La4Zr3ScBi2Sb2 [C2] / DFT (r2SCAN) / average nearest-neighbor distance around Sc (CN = 12) 3.353 Å / average nearest-neighbor distance around Zr (CN = 12) 3.352 Å
Hf3Sc3Rh4In6 [Amm2] / DFT (r2SCAN) / average nearest-neighbor distance around Sc (CN = 12) 3.037 Å
Mg6ZrSc7 [Amm2] / DFT (r2SCAN) / average nearest-neighbor distance around Sc (CN = 12) 3.233 Å